First-principles data

CaPdAlGe [R3m] by AM05 -> near-Fermi-level density of states (DOS, window half-width ≈ 0.2 eV) 0.519 states/eV per atom, average electron speed at the Fermi level 5.058 10⁵ m/s